First-principles data

formula	space group	functional	formation energy per atom [eV atom⁻¹]	measured
CsRbAuTl₂In₄	I4mm	r2SCAN+rVV10	-0.2	-
Ni₉Al₆Si₁₀	R3m	r2SCAN	-0.5	-
Ni₃GaB₂	C2/m	r2SCAN	-0.3	-
CaMn3GaAl7Te16	P1	HSE06	-0.7	-
Sc₃TaC₂NBr	P6₃mc	r2SCAN	-1.3	-
Ca₂La₂AlSi₃	Imm2	PBEsol	-0.6	-
KLa₂SbTe₂	P3̄m1	r2SCAN+rVV10	-1.7	-
ScHf₇N₁₀	Pm	r2SCAN	-1.9	-
Zr₂SbN₂	P3̄m1	r2SCAN	-1.5	-
Fe3Co2Ge3	P63/mcm	r2SCAN	0.1	-
RbScZr2O2N2	R3m	r2SCAN	-2.4	-
MgCrO₄	P6₃mc	r2SCAN	-2.2	MgCrO4 (phase not stated): formation enthalpy = -318.3 kcal/mol, or -2.3 eV/atom
C3F4	Pbcn	r2SCAN+rVV10	-0.8	-
GdSiS₃	P2₁/c	r2SCAN	-1.5	-
ZnAlSiN3	P21	r2SCAN	-1.2	-
MgCdAs₄	P2₁/c	r2SCAN	-0.3	-
Na5Nb8O16	P-3m1	r2SCAN	-2.5	-
CmTi2O6	C2/m	r2SCAN	-3.2	-
Hg₂SO₃F₄	P2₁	HSE06+D3	-1.4	-
ThHf₂ZrN₄	R3̄m	r2SCAN	-1.9	-
La₃Si₆N₁₁	P4bm	HSE06	-1.4	-
CsGaGe₄Se₁₀	I4̄	r2SCAN+rVV10	-0.5	-
Mo₃In	Pm3̄n	r2SCAN	0.1	-
Sr₇LaMn₈Se₈O₄₈	P1	r2SCAN+U	-1.9	-